{"compound": "bixbyite In2O3", "space_group": "Ia-3, #206", "system": "N_O-Si_In pair, charge +3, spin 1/2, on the In site with 6 O at a mean 2.19 Å, about C1 symmetry, nucleus: In with 5 O at 2.12 to 2.15 Å, 3.0 Å from the atom with the most spin", "method": "HSE06", "CQ(¹¹⁵In) [MHz]": 247, "η_EFG": 0.35, "spin-up minus spin-down electron count in the atom's Voronoi cell [electrons]": 0.001, "local s-channel spin population (PAW-sphere projection) [electrons]": -0.001, "d-orbital spin population in the atom's PAW sphere [electrons]": 0.001}
{"compound": "InGaZnO4", "space_group": "P2/m, #10", "system": "Pt_Ga center, Ga and Zn ordered in rows, charge 0, spin 1/2, about Cs symmetry, nucleus: In with 6 O at 2.14 to 2.23 Å, 3.64 Å from the atom with the most spin, mean of 2 alike", "method": "r2SCAN on HSE06 geometries", "CQ(¹¹⁵In) [MHz]": 156, "spin-up minus spin-down electron count in the atom's Voronoi cell [electrons]": 0.000}